Relaxed structures from a DFT study of Ta on Ag's site at the 1/2⟨110⟩ edge dislocation in Ag (Fm-3m)

They can include metastable forms and reference structures, such as a clean host or a free molecule. Learned potentials proposed many of the starting structures, and made any amorphous part.

The defect in the dipole's cell (Ag743Ta), relaxed in PBEsol with the first 500 atoms held:
744
Lattice="44.7243 0 0 0.0742 28.0606 2.4825 0 0 9.93" pbc="T T T"
Ag 2.851 1.278 0.74
Ag 5.831 1.37 0.713
Ag 8.823 1.406 0.7
Ag 11.834 1.407 0.698
Ag 14.84 1.382 0.706
Ag 21.371 8.113 0.733
Ag 38.652 0.923 0.821
Ag 41.619 1.02 0.801
Ag 44.594 1.149 0.772
Ag 2.205 8.219 0.763
Ag 18.615 8.267 0.823
Ag 4.942 8.344 0.886
Ag 15.89 8.344 0.969
Ag 7.666 8.354 1.034
Ag 10.408 8.318 1.119
Ag 13.159 8.323 1.093
Ag 7.291 3.689 1.427
Ag 10.323 3.689 1.405
Ag 13.361 3.683 1.412
Ag 16.388 3.652 1.448
Ag 1.283 3.509 1.516
Ag 19.396 3.549 1.497
Ag 4.277 3.631 1.471
Ag 28.517 10.221 1.529
Ag 31.339 10.193 1.513
Ag 34.165 10.188 1.512
Ag 36.99 10.206 1.524
Ag 39.812 10.262 1.542
Ag 34.188 3.17 1.587
Ag 37.128 3.201 1.586
Ag 40.073 3.27 1.574
Ag 43.03 3.377 1.551
Ag 25.702 10.288 1.553
Ag 22.903 10.407 1.585
Ag 42.62 10.367 1.566
Ag 0.684 10.513 1.605
Ag 20.121 10.562 1.635
Ag 39.712 17.345 1.584
Ag 3.462 10.659 1.667
Ag 6.243 10.733 1.748
Ag 17.342 10.686 1.708
Ag 42.49 17.479 1.653
Ag 0.55 17.631 1.697
Ag 3.353 17.748 1.724
Ag 6.171 17.817 1.743
Ag 14.646 17.824 1.748
Ag 9.02 10.729 1.817
Ag 11.79 10.718 1.832
Ag 14.562 10.723 1.789
Ag 8.997 17.844 1.758
Ag 11.822 17.844 1.761
Ag 8.808 5.973 2.09
Ag 11.844 5.965 2.076
Ag 14.892 5.957 2.115
Ag 17.975 5.896 2.209
Ag 5.738 5.956 2.161
Ag 41.464 5.625 2.344
Ag 23.972 5.651 2.331
Ag 44.409 5.737 2.311
Ag 21.005 5.773 2.288
Ag 2.676 5.865 2.253
Ag 38.246 19.675 2.345
Ag 29.819 5.511 2.363
Ag 32.726 5.492 2.366
Ag 35.631 5.503 2.367
Ag 38.542 5.545 2.361
Ag 26.904 5.562 2.354
Ag 35.565 12.558 2.35
Ag 38.371 12.588 2.378
Ag 41.173 12.672 2.41
Ag 43.964 12.809 2.443
Ag 7.437 27.154 2.445
Ag 10.408 27.176 2.444
Ag 13.383 27.163 2.445
Ag 2.026 12.96 2.481
Ag 18.78 12.996 2.5
Ag 4.818 13.067 2.527
Ag 40.976 19.775 2.482
Ag 40.269 26.726 2.541
Ag 43.249 26.849 2.509
Ag 1.503 26.981 2.479
Ag 4.472 27.089 2.455
Ag 7.614 13.105 2.576
Ag 10.404 13.104 2.605
Ag 13.193 13.098 2.594
Ag 15.985 13.076 2.55
Ag 43.745 19.926 2.555
Ag 1.839 20.052 2.575
Ag 4.688 20.14 2.578
Ag 7.549 20.188 2.581
Ag 10.413 20.203 2.584
Ag 13.275 20.193 2.583
Ag 37.287 26.649 2.564
Ag 1.36 1.215 3.238
Ag 4.34 1.331 3.207
Ag 7.325 1.394 3.187
Ag 10.328 1.41 3.181
Ag 13.339 1.399 3.183
Ag 16.335 1.353 3.197
Ag 31.307 7.837 3.17
Ag 34.17 7.833 3.171
Ag 25.595 7.933 3.179
Ag 28.447 7.867 3.174
Ag 37.033 7.854 3.174
Ag 39.893 7.911 3.177
Ag 22.768 8.042 3.195
Ag 42.737 8.008 3.181
Ag 0.821 8.142 3.21
Ag 36.953 14.933 3.188
Ag 39.749 14.986 3.238
Ag 37.169 0.891 3.308
Ag 40.134 0.966 3.295
Ag 43.105 1.082 3.269
Ag 19.987 8.192 3.252
Ag 3.578 8.291 3.299
Ag 42.539 15.107 3.282
Ag 0.601 15.26 3.319
Ag 17.251 8.322 3.375
Ag 6.304 8.363 3.445
Ag 3.395 15.386 3.351
Ag 6.198 15.457 3.383
Ag 9.004 15.478 3.409
Ag 11.808 15.476 3.415
Ag 14.612 15.46 3.395
Ag 0.195 22.325 3.434
Ag 3.134 22.431 3.405
Ag 6.052 22.502 3.391
Ag 8.961 22.537 3.387
Ag 11.866 22.54 3.388
Ag 14.774 22.515 3.392
Ag 14.527 8.338 3.522
Ag 41.941 22.197 3.485
Ag 9.034 8.334 3.572
Ag 11.785 8.315 3.603
Ag 38.895 22.092 3.571
Ag 5.781 3.67 3.93
Ag 8.806 3.692 3.894
Ag 11.843 3.686 3.887
Ag 14.876 3.675 3.91
Ag 41.549 3.32 4.047
Ag 44.516 3.442 4.017
Ag 2.778 3.575 3.977
Ag 17.894 3.609 3.955
Ag 27.108 10.249 4.022
Ag 29.928 10.204 4.002
Ag 32.752 10.188 3.993
Ag 35.578 10.193 3.999
Ag 38.402 10.228 4.015
Ag 24.3 10.341 4.05
Ag 41.218 10.309 4.035
Ag 38.321 17.31 4.025
Ag 35.658 3.181 4.069
Ag 38.599 3.23 4.064
Ag 44.016 10.436 4.065
Ag 21.511 10.482 4.09
Ag 2.073 10.59 4.115
Ag 41.101 17.405 4.104
Ag 18.733 10.634 4.151
Ag 4.852 10.708 4.189
Ag 15.952 10.715 4.233
Ag 43.88 17.557 4.16
Ag 1.949 17.695 4.195
Ag 4.76 17.789 4.216
Ag 7.584 17.835 4.234
Ag 10.41 17.846 4.244
Ag 13.234 17.837 4.239
Ag 43.327 24.556 4.23
Ag 1.575 24.684 4.197
Ag 4.529 24.784 4.176
Ag 7.472 24.844 4.168
Ag 10.412 24.866 4.168
Ag 13.353 24.854 4.169
Ag 7.633 10.738 4.27
Ag 10.406 10.721 4.314
Ag 13.175 10.72 4.3
Ag 40.337 24.427 4.273
Ag 16.433 5.937 4.64
Ag 7.278 5.972 4.6
Ag 10.327 5.968 4.559
Ag 13.363 5.963 4.571
Ag 19.499 5.839 4.736
Ag 4.199 5.92 4.693
Ag 28.363 5.532 4.842
Ag 31.273 5.498 4.847
Ag 34.178 5.494 4.849
Ag 37.086 5.52 4.848
Ag 25.441 5.602 4.827
Ag 40.001 5.581 4.837
Ag 22.495 5.708 4.795
Ag 42.932 5.678 4.812
Ag 1.173 5.801 4.769
Ag 34.163 12.555 4.823
Ag 36.968 12.568 4.845
Ag 39.773 12.623 4.877
Ag 42.57 12.736 4.909
Ag 0.633 12.886 4.944
Ag 39.609 19.711 4.902
Ag 2.988 27.04 4.948
Ag 5.954 27.127 4.931
Ag 14.869 27.143 4.93
Ag 8.922 27.17 4.926
Ag 11.896 27.174 4.927
Ag 3.421 13.022 4.986
Ag 17.383 13.045 5.007
Ag 6.216 13.094 5.035
Ag 42.354 19.851 5.01
Ag 38.779 26.68 5.037
Ag 41.759 26.784 5.008
Ag 44.739 26.916 4.976
Ag 9.01 13.107 5.078
Ag 11.798 13.101 5.087
Ag 14.588 13.092 5.058
Ag 0.425 19.994 5.052
Ag 3.261 20.101 5.06
Ag 6.118 20.168 5.062
Ag 8.981 20.199 5.065
Ag 11.844 20.201 5.067
Ag 14.705 20.178 5.064
Ag 44.594 1.149 5.736
Ag 2.851 1.278 5.705
Ag 5.831 1.37 5.678
Ag 8.823 1.406 5.665
Ag 11.834 1.407 5.663
Ag 14.84 1.382 5.671
Ag 29.877 7.848 5.654
Ag 32.739 7.832 5.652
Ag 35.602 7.84 5.655
Ag 27.019 7.895 5.659
Ag 38.464 7.878 5.658
Ag 24.177 7.982 5.667
Ag 41.318 7.954 5.66
Ag 21.371 8.113 5.698
Ag 44.147 8.07 5.673
Ag 2.206 8.219 5.728
Ag 38.352 14.95 5.695
Ag 41.145 15.039 5.744
Ag 38.651 0.923 5.786
Ag 41.619 1.02 5.766
Ag 18.615 8.267 5.788
Ag 43.932 15.184 5.784
Ag 1.997 15.329 5.818
Ag 4.796 15.429 5.849
Ag 4.942 8.344 5.851
Ag 15.89 8.344 5.934
Ag 16.013 15.44 5.86
Ag 7.601 15.472 5.88
Ag 10.407 15.479 5.898
Ag 13.21 15.471 5.89
Ag 43.437 22.262 5.939
Ag 1.668 22.382 5.9
Ag 4.594 22.471 5.879
Ag 7.507 22.523 5.871
Ag 10.414 22.542 5.87
Ag 13.32 22.531 5.872
Ag 7.666 8.354 5.999
Ag 40.428 22.137 6.005
Ag 10.408 8.318 6.084
Ag 13.159 8.323 6.058
Ag 4.277 3.631 6.436
Ag 7.291 3.689 6.392
Ag 10.324 3.689 6.37
Ag 13.361 3.683 6.378
Ag 16.388 3.652 6.413
Ag 40.073 3.27 6.54
Ag 43.03 3.377 6.516
Ag 1.283 3.509 6.481
Ag 19.396 3.549 6.462
Ag 28.517 10.221 6.494
Ag 31.34 10.193 6.478
Ag 34.165 10.188 6.477
Ag 36.99 10.206 6.489
Ag 25.702 10.289 6.518
Ag 39.812 10.262 6.507
Ag 42.62 10.367 6.531
Ag 39.712 17.345 6.549
Ag 34.188 3.17 6.552
Ag 37.128 3.201 6.55
Ag 22.903 10.407 6.55
Ag 0.684 10.512 6.57
Ag 20.121 10.562 6.6
Ag 3.462 10.659 6.632
Ag 42.49 17.479 6.618
Ag 8.942 24.859 6.65
Ag 6.243 10.733 6.713
Ag 17.343 10.687 6.673
Ag 0.55 17.631 6.662
Ag 3.353 17.748 6.689
Ag 6.171 17.817 6.708
Ag 8.997 17.844 6.723
Ag 11.822 17.844 6.725
Ag 14.646 17.824 6.713
Ag 41.834 24.489 6.733
Ag 0.092 24.622 6.695
Ag 3.054 24.738 6.667
Ag 6.001 24.819 6.653
Ag 14.825 24.834 6.654
Ag 11.883 24.864 6.651
Ag 9.02 10.73 6.781
Ag 11.79 10.718 6.797
Ag 14.563 10.723 6.754
Ag 38.835 24.379 6.779
Ag 11.843 5.965 7.041
Ag 5.738 5.956 7.126
Ag 8.807 5.973 7.055
Ag 14.893 5.957 7.08
Ag 2.676 5.865 7.218
Ag 17.974 5.896 7.174
Ag 29.819 5.511 7.328
Ag 32.726 5.492 7.331
Ag 35.631 5.503 7.332
Ag 38.542 5.546 7.326
Ag 26.904 5.562 7.319
Ag 41.464 5.625 7.309
Ag 23.972 5.651 7.296
Ag 44.409 5.737 7.276
Ag 21.005 5.773 7.252
Ag 35.565 12.558 7.314
Ag 38.371 12.589 7.343
Ag 38.246 19.675 7.31
Ag 41.173 12.673 7.375
Ag 43.964 12.809 7.408
Ag 2.026 12.96 7.446
Ag 40.976 19.775 7.447
Ag 1.503 26.981 7.444
Ag 4.472 27.089 7.42
Ag 7.437 27.154 7.41
Ag 10.408 27.176 7.409
Ag 13.383 27.163 7.411
Ag 18.78 12.996 7.465
Ag 4.818 13.067 7.492
Ag 7.614 13.105 7.541
Ag 15.985 13.076 7.515
Ag 43.745 19.926 7.52
Ag 1.839 20.052 7.54
Ag 4.688 20.14 7.543
Ag 7.549 20.188 7.546
Ag 10.413 20.203 7.549
Ag 13.275 20.193 7.548
Ag 37.287 26.649 7.529
Ag 40.269 26.726 7.506
Ag 43.249 26.849 7.474
Ag 10.404 13.104 7.57
Ag 13.192 13.098 7.559
Ag 10.327 1.41 8.146
Ag 13.339 1.398 8.148
Ag 31.307 7.837 8.135
Ag 34.17 7.833 8.136
Ag 25.595 7.933 8.144
Ag 28.447 7.867 8.139
Ag 37.033 7.854 8.139
Ag 39.893 7.911 8.141
Ag 42.737 8.008 8.146
Ag 43.105 1.082 8.234
Ag 1.36 1.215 8.203
Ag 4.34 1.331 8.172
Ag 7.325 1.394 8.152
Ag 16.335 1.353 8.162
Ag 22.768 8.043 8.16
Ag 0.821 8.142 8.175
Ag 19.987 8.192 8.217
Ag 36.954 14.932 8.153
Ag 39.749 14.986 8.203
Ag 42.539 15.107 8.247
Ag 37.169 0.891 8.273
Ag 40.134 0.966 8.26
Ag 3.578 8.291 8.264
Ag 17.251 8.322 8.34
Ag 0.601 15.26 8.284
Ag 3.395 15.386 8.316
Ag 6.198 15.457 8.348
Ag 6.304 8.363 8.41
Ag 9.004 15.478 8.374
Ag 11.808 15.476 8.38
Ag 14.612 15.46 8.36
Ag 41.941 22.198 8.45
Ag 0.196 22.325 8.399
Ag 3.134 22.43 8.37
Ag 6.052 22.502 8.356
Ag 8.961 22.537 8.352
Ag 11.866 22.54 8.353
Ag 14.774 22.515 8.357
Ag 9.034 8.333 8.537
Ag 14.527 8.338 8.487
Ag 38.895 22.092 8.536
Ag 11.785 8.315 8.568
Ag 2.778 3.575 8.942
Ag 17.894 3.609 8.92
Ag 5.782 3.67 8.895
Ag 8.805 3.692 8.86
Ag 11.843 3.686 8.852
Ag 14.877 3.675 8.874
Ag 35.658 3.181 9.034
Ag 38.599 3.23 9.029
Ag 41.55 3.319 9.012
Ag 44.516 3.442 8.982
Ag 27.108 10.249 8.987
Ag 29.928 10.204 8.967
Ag 32.752 10.188 8.958
Ag 35.578 10.193 8.964
Ag 38.402 10.228 8.98
Ag 24.3 10.341 9.015
Ag 41.218 10.309 9
Ag 44.016 10.436 9.03
Ag 38.321 17.309 8.989
Ag 21.51 10.483 9.055
Ag 2.073 10.59 9.08
Ag 18.732 10.634 9.116
Ag 41.101 17.405 9.068
Ag 43.88 17.557 9.124
Ag 4.529 24.783 9.141
Ag 7.472 24.844 9.133
Ag 10.413 24.866 9.133
Ag 13.353 24.854 9.134
Ag 4.852 10.708 9.154
Ag 7.633 10.737 9.235
Ag 15.952 10.715 9.198
Ag 1.949 17.695 9.159
Ag 4.761 17.789 9.18
Ag 7.584 17.835 9.198
Ag 10.41 17.847 9.208
Ag 13.234 17.837 9.203
Ag 40.337 24.427 9.238
Ag 43.327 24.556 9.195
Ag 1.575 24.684 9.162
Ag 10.405 10.721 9.279
Ag 13.175 10.721 9.265
Ag 10.328 5.968 9.524
Ag 13.363 5.963 9.535
Ag 16.434 5.937 9.606
Ag 7.278 5.973 9.566
Ag 1.173 5.801 9.734
Ag 19.5 5.839 9.701
Ag 4.199 5.92 9.658
Ag 28.363 5.532 9.807
Ag 31.273 5.498 9.812
Ag 34.178 5.494 9.814
Ag 37.086 5.52 9.813
Ag 25.441 5.602 9.792
Ag 40.001 5.581 9.802
Ag 22.495 5.708 9.76
Ag 42.932 5.678 9.777
Ag 34.163 12.555 9.788
Ag 36.968 12.568 9.81
Ag 39.773 12.623 9.842
Ag 42.57 12.736 9.874
Ag 0.633 12.886 9.909
Ag 39.609 19.711 9.866
Ag 44.739 26.916 9.94
Ag 2.988 27.04 9.912
Ag 5.954 27.127 9.895
Ag 14.869 27.143 9.894
Ag 8.921 27.17 9.89
Ag 11.896 27.174 9.892
Ag 3.421 13.022 9.951
Ag 17.383 13.045 9.972
Ag 6.216 13.094 10
Ag 9.01 13.106 10.043
Ag 14.588 13.092 10.023
Ag 42.354 19.851 9.974
Ag 0.425 19.994 10.016
Ag 3.261 20.101 10.024
Ag 6.118 20.168 10.026
Ag 8.981 20.199 10.029
Ag 11.844 20.201 10.031
Ag 14.705 20.178 10.028
Ag 38.779 26.68 10.001
Ag 41.759 26.784 9.972
Ag 11.798 13.101 10.052
Ag 29.877 7.848 10.619
Ag 32.739 7.832 10.617
Ag 35.602 7.84 10.62
Ag 27.019 7.895 10.624
Ag 38.464 7.878 10.623
Ag 24.177 7.982 10.632
Ag 41.318 7.954 10.625
Ag 44.147 8.07 10.638
Ag 38.352 14.95 10.66
Ag 41.145 15.039 10.708
Ag 43.932 15.184 10.748
Ag 1.997 15.329 10.782
Ag 4.796 15.429 10.813
Ag 16.014 15.439 10.824
Ag 7.601 15.472 10.844
Ag 4.595 22.471 10.843
Ag 7.507 22.523 10.835
Ag 10.414 22.542 10.834
Ag 13.32 22.531 10.836
Ag 10.406 15.479 10.862
Ag 13.21 15.471 10.854
Ag 43.437 22.262 10.903
Ag 1.668 22.382 10.864
Ag 40.428 22.137 10.969
Ag 3.054 24.739 11.631
Ag 6.002 24.819 11.617
Ag 14.825 24.834 11.618
Ag 8.943 24.859 11.614
Ag 11.883 24.864 11.615
Ag 38.835 24.379 11.743
Ag 41.834 24.489 11.697
Ag 0.092 24.622 11.659
Ag 17.827 1.31 0.728
Ag 26.767 0.948 0.816
Ag 29.735 0.877 0.827
Ag 32.712 0.857 0.826
Ag 35.685 0.87 0.827
Ag 23.796 1.052 0.795
Ag 20.811 1.188 0.761
Ag 22.385 3.413 1.538
Ag 28.305 3.215 1.582
Ag 31.246 3.173 1.584
Ag 25.353 3.295 1.568
Ag 25.837 17.371 1.592
Ag 23.062 17.525 1.66
Ag 20.273 17.666 1.7
Ag 17.467 17.77 1.727
Ag 32.778 19.719 2.149
Ag 30.04 19.694 2.205
Ag 35.522 19.692 2.201
Ag 32.762 12.554 2.337
Ag 27.324 19.691 2.345
Ag 27.154 12.611 2.386
Ag 29.957 12.568 2.354
Ag 24.357 12.709 2.422
Ag 21.568 12.854 2.459
Ag 24.603 19.833 2.499
Ag 25.289 26.754 2.536
Ag 22.304 26.886 2.505
Ag 19.324 27.016 2.47
Ag 16.354 27.112 2.452
Ag 21.817 19.963 2.558
Ag 18.988 20.08 2.576
Ag 16.136 20.155 2.581
Ag 31.271 26.627 2.572
Ag 34.286 26.623 2.568
Ag 28.272 26.664 2.56
Ag 19.32 1.252 3.227
Ag 28.582 14.949 3.194
Ag 31.375 14.931 3.152
Ag 34.162 14.929 3.152
Ag 25.788 15.013 3.246
Ag 28.252 0.905 3.306
Ag 31.227 0.868 3.309
Ag 34.198 0.857 3.31
Ag 25.282 0.993 3.29
Ag 22.299 1.127 3.262
Ag 23 15.15 3.287
Ag 20.212 15.298 3.326
Ag 17.415 15.406 3.36
Ag 20.629 22.358 3.435
Ag 17.692 22.454 3.404
Ta 26.619 22.094 3.548
Ag 23.641 22.242 3.492
Ag 29.661 22.071 3.629
Ag 32.766 22.067 3.673
Ag 35.815 22.06 3.651
Ag 32.772 17.315 3.918
Ag 35.543 17.301 3.946
Ag 23.873 3.35 4.036
Ag 20.889 3.485 4.004
Ag 27.223 17.331 4.033
Ag 30.002 17.308 3.953
Ag 29.775 3.189 4.066
Ag 32.72 3.169 4.07
Ag 26.831 3.253 4.056
Ag 24.447 17.442 4.111
Ag 21.667 17.596 4.162
Ag 18.87 17.723 4.198
Ag 16.057 17.801 4.22
Ag 22.224 24.593 4.229
Ag 19.253 24.715 4.193
Ag 16.297 24.804 4.174
Ag 31.243 24.34 4.34
Ag 34.292 24.341 4.342
Ag 28.196 24.356 4.31
Ag 37.328 24.35 4.316
Ag 25.226 24.456 4.274
Ag 31.397 19.712 4.647
Ag 34.151 19.712 4.641
Ag 36.886 19.675 4.75
Ag 31.36 12.56 4.824
Ag 28.659 19.694 4.754
Ag 28.555 12.584 4.852
Ag 25.754 12.651 4.887
Ag 22.961 12.778 4.921
Ag 25.947 19.742 4.924
Ag 17.84 27.068 4.942
Ag 20.174 12.929 4.961
Ag 23.195 19.884 5.018
Ag 26.781 26.71 5.033
Ag 23.792 26.825 5.005
Ag 20.813 26.954 4.969
Ag 20.402 20.027 5.05
Ag 17.564 20.123 5.061
Ag 29.77 26.641 5.05
Ag 32.777 26.621 5.052
Ag 35.787 26.629 5.05
Ag 32.767 14.932 5.63
Ag 35.558 14.927 5.648
Ag 20.813 1.186 5.728
Ag 17.827 1.31 5.693
Ag 29.979 14.935 5.652
Ag 27.185 14.972 5.702
Ag 29.739 0.884 5.792
Ag 32.71 0.855 5.792
Ag 35.684 0.869 5.792
Ag 26.767 0.952 5.778
Ag 23.791 1.058 5.76
Ag 24.393 15.072 5.751
Ag 21.606 15.224 5.79
Ag 18.815 15.361 5.826
Ag 22.107 22.298 5.93
Ag 19.157 22.411 5.902
Ag 16.232 22.488 5.879
Ag 25.124 22.173 5.993
Ag 28.134 22.089 6.068
Ag 31.244 22.066 6.136
Ag 37.353 22.067 6.1
Ag 34.289 22.064 6.153
Ag 31.387 17.315 6.409
Ag 34.157 17.309 6.405
Ag 28.304 3.215 6.548
Ag 25.353 3.295 6.533
Ag 22.384 3.416 6.505
Ag 28.614 17.309 6.471
Ag 36.931 17.296 6.465
Ag 31.249 3.177 6.55
Ag 25.832 17.365 6.563
Ag 23.058 17.517 6.622
Ag 20.273 17.667 6.664
Ag 17.466 17.769 6.692
Ag 23.714 24.524 6.73
Ag 20.733 24.658 6.693
Ag 17.772 24.766 6.664
Ag 29.727 24.347 6.812
Ag 32.767 24.341 6.826
Ag 35.812 24.342 6.815
Ag 26.712 24.417 6.787
Ag 32.776 19.719 7.11
Ag 30.031 19.697 7.173
Ag 35.521 19.692 7.167
Ag 29.958 12.567 7.319
Ag 32.761 12.557 7.303
Ag 27.309 19.693 7.324
Ag 27.154 12.61 7.35
Ag 24.356 12.706 7.386
Ag 21.568 12.853 7.424
Ag 19.324 27.016 7.438
Ag 16.354 27.112 7.416
Ag 24.577 19.814 7.456
Ag 21.805 19.963 7.523
Ag 18.985 20.08 7.542
Ag 16.134 20.155 7.545
Ag 31.27 26.627 7.533
Ag 34.282 26.621 7.536
Ag 28.274 26.669 7.53
Ag 25.285 26.76 7.505
Ag 22.304 26.886 7.467
Ag 31.374 14.936 8.118
Ag 34.163 14.928 8.116
Ag 22.303 1.121 8.227
Ag 19.32 1.252 8.191
Ag 28.582 14.944 8.16
Ag 25.788 15.006 8.214
Ag 28.25 0.905 8.27
Ag 31.225 0.866 8.275
Ag 34.198 0.858 8.274
Ag 25.283 0.992 8.254
Ag 23.001 15.147 8.254
Ag 20.213 15.299 8.291
Ag 17.415 15.407 8.325
Ag 20.632 22.359 8.399
Ag 17.693 22.455 8.371
Ag 26.64 22.116 8.527
Ag 23.598 22.233 8.45
Ag 29.724 22.07 8.604
Ag 32.766 22.068 8.638
Ag 35.815 22.061 8.616
Ag 30.003 17.31 8.916
Ag 32.775 17.314 8.882
Ag 35.544 17.301 8.912
Ag 29.775 3.188 9.032
Ag 32.719 3.168 9.034
Ag 23.873 3.348 9.002
Ag 26.83 3.25 9.023
Ag 20.891 3.482 8.967
Ag 27.225 17.33 8.996
Ag 24.446 17.441 9.075
Ag 21.667 17.596 9.129
Ag 16.297 24.804 9.14
Ag 18.872 17.724 9.161
Ag 16.058 17.801 9.186
Ag 25.213 24.459 9.239
Ag 22.225 24.591 9.192
Ag 19.25 24.716 9.159
Ag 31.248 24.344 9.304
Ag 34.293 24.341 9.307
Ag 28.22 24.367 9.283
Ag 37.327 24.351 9.282
Ag 31.404 19.714 9.61
Ag 34.152 19.712 9.606
Ag 28.672 19.687 9.721
Ag 36.887 19.674 9.714
Ag 28.555 12.581 9.817
Ag 31.362 12.557 9.788
Ag 25.753 12.647 9.854
Ag 22.962 12.777 9.887
Ag 20.175 12.93 9.925
Ag 25.946 19.732 9.873
Ag 20.815 26.952 9.934
Ag 17.838 27.069 9.908
Ag 23.202 19.888 9.982
Ag 20.403 20.027 10.019
Ag 17.563 20.122 10.027
Ag 29.769 26.643 10.015
Ag 32.775 26.62 10.018
Ag 35.789 26.63 10.015
Ag 26.78 26.706 9.994
Ag 23.796 26.82 9.968
Ag 29.983 14.928 10.614
Ag 32.77 14.932 10.595
Ag 35.558 14.927 10.613
Ag 27.184 14.97 10.666
Ag 24.392 15.076 10.715
Ag 21.606 15.225 10.755
Ag 18.815 15.361 10.79
Ag 16.233 22.489 10.844
Ag 22.113 22.297 10.913
Ag 19.16 22.411 10.863
Ag 25.141 22.171 10.974
Ag 28.158 22.082 11.058
Ag 31.251 22.066 11.122
Ag 34.29 22.065 11.115
Ag 37.353 22.067 11.065
Ag 28.62 17.296 11.431
Ag 31.389 17.313 11.374
Ag 34.159 17.309 11.373
Ag 36.932 17.296 11.429
Ag 17.774 24.764 11.631
Ag 23.711 24.527 11.692
Ag 20.738 24.656 11.656
Ag 32.769 24.343 11.793
Ag 35.811 24.342 11.781
Ag 26.717 24.395 11.758
Ag 29.74 24.352 11.772
